C10H15NO2 (space group P-1); r²SCAN+rVV10; mean Bader charge (C) 0.09 e; mean Bader charge (H) 0.03 e; mean Bader charge (O) -0.63 e; mean Bader charge (N) -0.10 e
orthorhombic HfAgB (space group Cmcm); r²SCAN; mean Bader charge (Hf) 1.64 e; mean Bader charge (Ag) -0.52 e; mean Bader charge (B) -1.12 e
orthorhombic HfFeAl (space group Amm2); r²SCAN; mean Bader charge (Hf) 1.17 e; mean Bader charge (Fe) -1.27 e; mean Bader charge (Al) 0.10 e
Sc4Ni7Ge6 (space group Im-3m); r²SCAN; mean Bader charge (Sc) 1.59 e; mean Bader charge (Ni) -0.47 e; mean Bader charge (Ge) -0.51 e
Pd2BiSb (space group P-6m2); r²SCAN; mean Bader charge (Pd) -0.41 e; mean Bader charge (Bi) 0.47 e; mean Bader charge (Sb) 0.35 e
AgGaGe2Se6 (space group Cc); r²SCAN+rVV10; mean Bader charge (Ag) 0.39 e; mean Bader charge (Ga) 1.07 e; mean Bader charge (Ge) 1.01 e; mean Bader charge (Se) -0.58 e
HfZr6Bi2 (space group P-62m); r²SCAN; mean Bader charge (Hf) -1.53 e; mean Bader charge (Zr) 0.82 e; mean Bader charge (Bi) -1.71 e
monoclinic Cs$_2$Sc$_2$NpTe$_6$ (space group C2/m); r²SCAN+rVV10; mean Bader charge (Cs) 0.78 e; mean Bader charge (Sc) 1.71 e; mean Bader charge (Np) 1.71 e; mean Bader charge (Te) -1.11 e
monoclinic Ce$_5$NdN$_6$ (space group C2/m); r²SCAN; mean Bader charge (Ce) 1.78 e; mean Bader charge (Nd) 1.72 e; mean Bader charge (N) -1.77 e
Y4Au10Cd3 (space group Cmce); r²SCAN; mean Bader charge (Y) 1.85 e; mean Bader charge (Au) -0.86 e; mean Bader charge (Cd) 0.42 e
KTl2Sb (space group Cmcm); r²SCAN+rVV10; mean Bader charge (K) 0.77 e; mean Bader charge (Tl) -0.01 e; mean Bader charge (Sb) -0.74 e
cubic Mn$_3$GeN (space group Pm$\bar{3}$m); r²SCAN; mean Bader charge (Mn) 0.88 e; mean Bader charge (Ge) -0.96 e; mean Bader charge (N) -1.68 e
triclinic C$_{28}$H$_{28}$Cl$_6$Fe$_2$N$_4$O$_2$S$_2$ (space group P$\bar{1}$); r²SCAN+rVV10; mean Bader charge (Cl) -0.20 e
hexagonal NaBaPdH$_3$ (space group P6$_3$/mmc); r²SCAN; mean Bader charge (Na) 0.82 e; mean Bader charge (Ba) 1.34 e; mean Bader charge (Pd) -0.54 e; mean Bader charge (H) -0.54 e
orthorhombic CdIn$_2$Br$_4$ (space group Pbam); r²SCAN+rVV10; mean Bader charge (Cd) 1.09 e; mean Bader charge (In) 0.72 e; mean Bader charge (Br) -0.63 e
orthorhombic CsIO$_4$ (caesium periodate) (space group Pnma); r²SCAN; mean Bader charge (Cs) 0.93 e; mean Bader charge (I) 3.35 e; mean Bader charge (O) -1.07 e
Rb2PbU3O12 (space group R-3m); r²SCAN; mean Bader charge (Rb) 0.94 e; mean Bader charge (Pb) 2.21 e; mean Bader charge (U) 3.03 e; mean Bader charge (O) -1.10 e
hexagonal AcPd$_3$Au$_2$ (space group P6/mmm); r²SCAN; mean Bader charge (Ac) 1.91 e; mean Bader charge (Pd) -0.29 e; mean Bader charge (Au) -0.52 e
Ca2RuSn3 (space group P63/mmc); r²SCAN; mean Bader charge (Ca) 1.34 e; mean Bader charge (Ru) -0.88 e; mean Bader charge (Sn) -0.60 e
monoclinic Y$_2$Ir$_2$Zn$_3$ (space group C2/m); r²SCAN; mean Bader charge (Y) 1.68 e; mean Bader charge (Ir) -1.65 e; mean Bader charge (Zn) -0.01 e
monoclinic La$_6$IrSe$_5$ (space group C2/m); r²SCAN+rVV10; mean Bader charge (La) 1.57 e; mean Bader charge (Ir) -2.24 e; mean Bader charge (Se) -1.44 e
CrRh6Ir2 (space group C2/m); r²SCAN; mean Bader charge (Cr) 1.03 e; mean Bader charge (Rh) -0.06 e; mean Bader charge (Ir) -0.33 e
α-strontium diphosphate; r²SCAN; mean Bader charge (Sr) 1.70 e; mean Bader charge (P) 3.87 e; mean Bader charge (O) -1.59 e
monoclinic Ba$_2$Sr$_3$As$_4$ (space group P2$_1$/c); r²SCAN+rVV10; mean Bader charge (Ba) 1.26 e; mean Bader charge (Sr) 1.38 e; mean Bader charge (As) -1.66 e